{"compound": "amorphous InGaZnO4 (a-InGaZnO4)", "system": "O atom (bonded to 2 In and 1 Ga; 1.51 Å from the defect) at an O vacancy holding two H (charge +2; as one H on metal and a hydroxyl; the missing O was bonded to 2 In and 1 Zn; nearest metals In at 2.0 Å, In at 2.3 Å, Zn at 2.7 Å, Ga at 3.4 Å and Ga at 3.6 Å)", "method": "HSE06 on r2SCAN geometries", "remark": "such values missed their lab check; a learned potential made the glass; the structure isn't a minimum in HSE06", "¹⁷O quadrupole coupling constant (C_Q) [MHz]": -3.15}